crystal & space group & method & result \\
\hline
intermetallic WMnRh$_{2}$ & P4/mmm & DFT (r2SCAN) & permittivity at 633 nm (ε1) 11; permittivity at 633 nm (ε2) 42 \\
intermetallic ScTi$_{2}$Ru$_{3}$ & P4/mmm & DFT (r2SCAN) & field gradient Vzz (Sc) -0.28 ×10²¹ V/m²; field gradient's asymmetry (Sc) 0.00; quadrupole coupling size (Sc) 1.50 MHz; highest NQR line (Sc) 0.321 MHz; field gradient Vzz (Ti) -0.06 ×10²¹ V/m²; field gradient's asymmetry (Ti) 0.00 \\
intermetallic SrPdIn$_{2}$Sn & I4mm & DFT (r2SCAN) & states at the Fermi level per eV per atom of its element (Sr 4d) 0.27; states at the Fermi level per eV per atom of its element (Pd 4d) 0.20; states at the Fermi level per eV per atom of its element (In 5s) 0.094; states at the Fermi level per eV per atom of its element (In 5p) 0.27; states at the Fermi level per eV per atom of its element (Sn 5s) 0.021; states at the Fermi level per eV per atom of its element (Sn 5p) 0.43 \\
Na$_{3}$USb$_{3}$Se$_{8}$ & R-3m & r²SCAN+rVV10 & field gradient Vzz (Na) -0.156 ×10²¹ V/m²; field gradient's asymmetry (Na) 0.46; quadrupole coupling size (Na) 0.392 MHz; highest NQR line (Na) 0.203 MHz; field gradient Vzz (Sb) -3.03 ×10²¹ V/m²; field gradient's asymmetry (Sb) 0.71 \\
intermetallic Y$_{5}$Pd$_{6}$ & Cmmm & DFT (r2SCAN) & mean Bader basin volume (Y) 16.1 Å³; mean Bader basin volume (Pd) 26.8 Å³ \\
BaLaNi2As2 & P-3m1 & DFT (r2SCAN) & energy of formation -1.01 eV per atom \\
GeNbS$_{2}$ & P6$_{3}$/mmc & hybrid DFT (HSE06) & theoretical band gap 0.00 eV \\
intermetallic Au$_{5}$Al$_{3}$ & P4/mmm & DFT (r2SCAN) & theoretical band gap with spin-orbit coupling 0.00 eV \\
intermetallic Mg$_{2}$IrGa$_{3}$ & R-3m & DFT (r2SCAN) & interband ε2 (0.5 eV) 44; interband ε2 (0.75 eV) 25; interband ε2 (1 eV) 26; interband ε2 (1.25 eV) 31; interband ε2 (1.5 eV) 28; interband ε2 (2 eV) 24 \\
Rb$_{2}$MnFeBr$_{6}$ (rubidium manganese iron bromide) & C2/m & r²SCAN+U+rVV10 & electron mass (at 7° from the normal to the ab plane) 0.78 m_e; electron mass (along b) 0.80 m_e; electron mass (at 7° from a) 0.93 m_e \\
Rh$_{3}$SeI$_{7}$ & P3m1 & r²SCAN+rVV10 & energy above hull 36 meV/atom; cohesive energy 3.10 eV/atom; density 6.50 g/cm³; formation energy with spin-orbit coupling -0.333 eV/atom \\
Ag2NiGeS4 & P1 & DFT (r2SCAN) & electrons per atom (filled shells, Ag 4d) 9.8; band centre from the valence band top (filled shells, Ag 4d) -3.49 eV; electrons per atom (filled shells, Ni 3d) 8.5; band centre from the valence band top (filled shells, Ni 3d) -2.90 eV; electrons per atom (filled shells, Ge 4s) 1.2; band centre from the valence band top (filled shells, Ge 4s) -10.79 eV \\
Cu$_{2}$ZnGeTeS$_{3}$ & Cm & r²SCAN shifted to the HSE06 gap & refractive index at 589 nm (along b) 2.77; refractive index at 589 nm (at 6° from a) 3.28; refractive index at 589 nm (nearly perpendicular to the ab plane) 3.53 \\
Zr$_{4}$RuN$_{2}$ (zirconium ruthenium nitride) & Cmcm & DFT (r2SCAN) & unscreened plasma energy of free electrons 3.15 eV; least unscreened plasma energy over polarisations 2.63 eV; lowest plasmon 13.84 eV; plasmonic quality −ε1/ε2 at 633 nm 0.09; sunlight absorbed by an opaque piece 45 %; daylight through a 10 nm film 28 % \\
GaOsO$_{4}$ (gallium osmium oxide) & I4$_{1}$md & DFT (r2SCAN) & mean Bader basin volume (Ga) 7.0 Å³; mean Bader basin volume (Os) 10.7 Å³; mean Bader basin volume (O) 11.2 Å³ \\
Y3BS6 & Cmc21 & hybrid DFT (HSE06) & theoretical band gap 2.88 eV \\
La3Rh2Si4 & C2/m & DFT (r2SCAN) & electrons per atom (filled shells, Si 3p) 2.8; band centre from the Fermi level (filled shells, Si 3p) -2.88 eV \\
C$_{17}$H$_{12}$ClN$_{3}$O$_{5}$ & P-1 & r²SCAN+rVV10 & volume 10.2 Å³ per atom \\
Cd2SeS & I-42d & hybrid DFT (HSE06) & theoretical least direct gap 1.79 eV; theoretical band gap with spin-orbit coupling 1.73 eV \\
Cu2Au3Ga & Cmmm & DFT (r2SCAN) & mean Bader basin volume (Cu) 11.1 Å³; mean Bader basin volume (Au) 18.9 Å³; mean Bader basin volume (Ga) 12.0 Å³ \\
intermetallic Hf$_{2}$TaFe$_{3}$ & P4/mmm & DFT (r2SCAN) & plasma frequency 3.28 eV; rms Fermi velocity 3.64 ×10⁵ m/s; resistivity times mean free path 17.8 ×10⁻¹⁶ Ω m²; lowest plasma frequency 3.20 eV; highest plasma frequency 3.44 eV; resistivity times mean free path along best axis 16.5 ×10⁻¹⁶ Ω m² \\
intermetallic MgRh$_{3}$In$_{3}$ & R-3m & DFT (r2SCAN) & plasma frequency 3.86 eV; rms Fermi velocity 5.28 ×10⁵ m/s; resistivity times mean free path 19.2 ×10⁻¹⁶ Ω m²; lowest plasma frequency 3.80 eV; highest plasma frequency 3.97 eV; resistivity times mean free path along best axis 18.0 ×10⁻¹⁶ Ω m² \\
KCdCo$_{2}$Cl$_{8}$ (potassium cadmium cobalt chloride) & P-1 & r²SCAN+U+rVV10 & net moment 0.00 μB per atom \\
Ag2GeAsSe4 & P1 & DFT (r2SCAN) & resistivity times mean free path along worst axis 42.6 ×10⁻¹⁶ Ω m² \\
CsNaGa$_{2}$Cl$_{8}$ (cesium sodium gallium chloride) & R-3 & r²SCAN+rVV10 & quadrupole coupling size (Na) 0.142 MHz; highest NQR line (Na) 0.071 MHz; field gradient Vzz (Ga) -0.092 ×10²¹ V/m²; field gradient's asymmetry (Ga) 0.00; quadrupole coupling size (Ga) 0.381 MHz; highest NQR line (Ga) 0.191 MHz \\
Li$_{2}$NpPuN$_{4}$ (lithium neptunium plutonium nitride) & I-4m2 & DFT (r2SCAN) & sizes of spin moments (with spin-orbit coupling, Np) 1.21 μB; sizes of spin moments (with spin-orbit coupling, Pu) 3.23 μB; sizes of spin moments (with spin-orbit coupling, N) 0.13 μB; net spin moment (with spin-orbit coupling) 4.75 μB per formula unit \\
SrCuTeO$_{6}$ & P312 & hybrid DFT (HSE06) & theoretical least direct gap 1.75 eV; theoretical band gap with spin-orbit coupling 1.64 eV \\
intermetallic LaCeRu$_{2}$Sn$_{2}$ & Cm & DFT (r2SCAN) & permittivity at 633 nm (ε1) 5.1; permittivity at 633 nm (ε2) 20 \\
Ca$_{3}$UN$_{4}$ (calcium uranium nitride) & P2/c & hybrid DFT (HSE06) & theoretical least direct gap 2.89 eV; theoretical band gap with spin-orbit coupling 2.72 eV; theoretical least direct gap with spin-orbit coupling 2.73 eV \\
Ge3SbSe6 & P21/m & r²SCAN+rVV10 & energy of formation -0.17 eV per atom \\
intermetallic BaCaAu$_{4}$ & P6/mmm & DFT (r2SCAN) & states at the Fermi level per eV per atom of its element (Ba 5d) 0.37; states at the Fermi level per eV per atom of its element (Ca 3d) 0.20; states at the Fermi level per eV per atom of its element (Au 5d) 0.037 \\
Ti$_{2}$FeB$_{2}$ (titanium iron boride) & Cmmm & DFT (r2SCAN) & interband ε2 (0.5 eV) 45; interband ε2 (0.75 eV) 26; interband ε2 (1 eV) 26; interband ε2 (1.25 eV) 24; interband ε2 (1.5 eV) 24; interband ε2 (2 eV) 20 \\